Simulation summary

formula  system  theory  remark  result
Al in place of one Si atom in the top plane of the Si/Ti-terminated C54-TiSi2(131) surface  indexed with a < b < c  r2SCAN+rVV10 on rescaled rev-vdW-DF2 geometries  the same calculation in rev-vdW-DF2 missed its lab check on pure metals  substitution energy (Al taken from solid Al, Si returned to solid Si) 0.32 eV; segregation energy (from the like site 4.6 Å deep, negative if this site is favored) -0.08 eV
a-Ga-Zn-O (cation ratio Ga:Zn = 1:2)  hydroxyl's O at interstitial H (charge -1; with two electrons trapped on metals)  HSE06 on r2SCAN geometries  such values missed their lab check; a learned potential made the glass; some sites may ionize in a larger cell; some sites include a lasting rearrangement of the glass; most sites are probably less stable than at charge +1  size of the quadrupole coupling C_Q of ¹⁷O (mean over 8 sites) 5.74 MHz; size of the quadrupole coupling C_Q of ¹⁷O (lowest of 8 sites) 2.99 MHz; size of the quadrupole coupling C_Q of ¹⁷O (highest of 8 sites) 6.72 MHz; scatter (1σ) of the size of the quadrupole coupling C_Q of ¹⁷O (over 8 sites) 1.18 MHz